r2SCAN gives the (02-21) twin boundary in corundum Al2O3 (remark: not checked against measurements) a Griffith work of fracture to the crystal's plain, relaxed surfaces of 2.89 J/m2 and a work of separation of the perfect crystal along the grain boundary planes of 4.65 J/m2.

r2SCAN predicts that the (10$\bar{1}$4) twin grain boundary in WC-structured WC (remark: not checked against measurements) has a Griffith work of fracture to the crystal's plain, relaxed surfaces of 6.88 J/m2 and a work of separation of the perfect crystal along the grain boundary planes of 10.16 J/m2.

r2SCAN predicts that the (22-41)[1-100] symmetric tilt grain boundary in hcp Os (remark: not checked against measurements) has a Griffith work of fracture to the crystal's plain, relaxed surfaces of 6.36 J/m2 and a work of separation of the perfect crystal along the grain boundary planes of 8.75 J/m2.

r2SCAN predicts that the Σ11 (332)[1-10] symmetric tilt grain boundary in diamond-cubic C (remark: not checked against measurements) has a Griffith work of fracture to the crystal's plain, relaxed surfaces of 10.80 J/m2 and a work of separation of the perfect crystal along the grain boundary planes of 13.17 J/m2.

r2SCAN predicts that the Σ33 [1$\bar{1}$0](225) symmetrical tilt grain boundary in face-centered cubic copper (remark: not checked against measurements; may depend on the cell's size) has a Griffith work of fracture to the crystal's plain, relaxed surfaces of 3.08 J/m2.

r2SCAN predicts that the diamond-cubic Si Σ3 (11$\bar{1}$)/($\bar{1}$$\bar{1}$5)[1$\bar{1}$0] ATGB (remark: not checked against measurements; a lower structure may exist) has a Griffith work of fracture to the crystal's plain, relaxed surfaces of 2.68 J/m2.

r2SCAN predicts that the Σ39 (111) twist grain boundary in fcc Al (remark: not checked against measurements) has a Griffith work of fracture to the crystal's plain, relaxed surfaces of 1.55 J/m2 and a work of separation of the perfect crystal along the grain boundary planes of 1.87 J/m2.

r2SCAN gives Sigma-3 (11 11 $\bar{1}$)/(115)[1$\bar{1}$0] asymmetric tilt grain boundary in face-centered cubic Rh (remark: not checked against measurements) a Griffith work of fracture to the crystal's plain, relaxed surfaces of 4.38 J/m2 and a work of separation of the perfect crystal along the grain boundary planes of 5.33 J/m2.

r2SCAN gives the Σ51 (1 1 10)[1-10] symmetric tilt grain boundary in bcc Nb (remark: not checked against measurements) a Griffith work of fracture to the crystal's plain, relaxed surfaces of 4.25 J/m2 and a work of separation of the perfect crystal along the grain boundary planes of 5.05 J/m2.

r2SCAN predicts that the (101) TB in β-Ga$_2$O$_3$ (remark: not checked against measurements) has a Griffith work of fracture to the crystal's plain, relaxed surfaces of 3.08 J/m2 and a work of separation of the perfect crystal along the grain boundary planes of 3.35 J/m2.

r2SCAN gives the (43$\bar{7}$3) twin boundary in hcp Ru (remark: not checked against measurements; a lower structure may exist; may depend on the cell's size) a Griffith work of fracture to the crystal's plain, relaxed surfaces of 5.11 J/m2.

r2SCAN gives the (-221) twin boundary in monoclinic HfO2 (remark: not checked against measurements; may depend on the cell's size) a Griffith work of fracture to the crystal's plain, relaxed surfaces of 2.81 J/m2.

r2SCAN gives the Σ5 (430)/(100)[001] asymmetric tilt grain boundary in fluorite CoSi2 (remark: not checked against measurements; may include another fault beside the boundary; a lower structure may exist) a Griffith work of fracture to the crystal's plain, relaxed surfaces of 3.68 J/m2.

r2SCAN gives the Σ9 (114)[1-10] symmetric tilt grain boundary in rock-salt TiC (remark: not checked against measurements) a Griffith work of fracture to the crystal's plain, relaxed surfaces of 4.92 J/m2 and a work of separation of the perfect crystal along the grain boundary planes of 6.77 J/m2.

r2SCAN predicts that the Σ35 (513)[11-2] symmetric tilt grain boundary in rock-salt HfN (remark: not checked against measurements) has a Griffith work of fracture to the crystal's plain, relaxed surfaces of 2.89 J/m2 and a work of separation of the perfect crystal along the grain boundary planes of 4.85 J/m2.

r2SCAN predicts that the Σ13 [001] STGB with a (510) boundary plane in FCC Ag (remark: not checked against measurements) has a Griffith work of fracture to the crystal's plain, relaxed surfaces of 1.60 J/m2 and a work of separation of the perfect crystal along the grain boundary planes of 2.15 J/m2.

r2SCAN predicts that the (30-35) twin boundary in WC-type MoP (remark: not checked against measurements) has a Griffith work of fracture to the crystal's plain, relaxed surfaces of 3.43 J/m2 and a work of separation of the perfect crystal along the grain boundary planes of 4.89 J/m2.

r2SCAN predicts that the (401)[010] symmetric tilt grain boundary in rutile TiO2 (remark: not checked against measurements; may depend on the cell's size; a lower structure may exist; the boundary is a wide layer) has a Griffith work of fracture to the crystal's plain, relaxed surfaces of 1.12 J/m2.

r2SCAN predicts that the Σ17 (410)[001] symmetric tilt grain boundary in rock-salt TaC (remark: not checked against measurements) has a Griffith work of fracture to the crystal's plain, relaxed surfaces of 1.92 J/m2 and a work of separation of the perfect crystal along the grain boundary planes of 4.19 J/m2.

r2SCAN gives the Σ73 (11 -3 4)[11-2] symmetric tilt grain boundary in bcc W (remark: not checked against measurements) a Griffith work of fracture to the crystal's plain, relaxed surfaces of 5.27 J/m2 and a work of separation of the perfect crystal along the grain boundary planes of 8.03 J/m2.

r2SCAN predicts that the Σ7 (21-30)[0001] symmetric tilt grain boundary in hcp Hf (remark: not checked against measurements; may depend on the cell's size) has a Griffith work of fracture to the crystal's plain, relaxed surfaces of 3.37 J/m2.

r2SCAN predicts that the Σ17(223)[1$\bar{1}$0] STGB in bcc Ta (remark: not checked against measurements; may depend on the cell's size) has a Griffith work of fracture to the crystal's plain, relaxed surfaces of 4.74 J/m2.

r2SCAN gives the (305)[010] symmetric tilt grain boundary in WSi$_2$ with the C11b structure (remark: not checked against measurements; a lower structure may exist) a Griffith work of fracture to the crystal's plain, relaxed surfaces of 3.52 J/m2.

r2SCAN predicts that the (210) twin boundary in m-ZrO$_2$ (remark: not checked against measurements) has a Griffith work of fracture to the crystal's plain, relaxed surfaces of 1.87 J/m2 and a work of separation of the perfect crystal along the grain boundary planes of 3.53 J/m2.